DFT results

LiZr2N2Br2 (R-3m) / rev-vdW-DF2 / density: 5.16 g/cm³ / energy above competing phases: 177 meV/atom / states at Fermi level: 0.38 per eV per atom
ordered Hf0.5Zr0.5 (Pnma) / r2SCAN / density: 9.76 g/cm³ / energy above competing phases: 32 meV/atom / cohesive energy: 6.02 eV/atom / states at Fermi level: 0.71 per eV per atom